Computed values

When interstitial C next to a vacancy of Ru in Ru (space group P63/mmc) is calculated with r2SCAN (remark: not checked against measurements), the defect formation energy relative to the lowest-energy C site is 1.83 eV.